First-principles data

compound  space group  theory  bulk modulus [GPa]
PbSnTe3  Pnma  r2SCAN+rVV10  20